Computed values

Formula & Symmetry & Method & Reflectance (450 nm) [%] & Reflectance (550 nm) [%] & Reflectance (633 nm) [%] & Reflectance (650 nm) [%] \\
\hline
Ti$_6$Al$_2$O & Fm$\bar{3}$m & r2SCAN & 57 & 50 & 47 & 49 \\
ordered Hf$_{0.5}$Ti$_{0.5}$As$_{0.5}$P$_{0.5}$ & P$\bar{6}$m2 & r2SCAN & 45 & 49 & 48 & 47 \\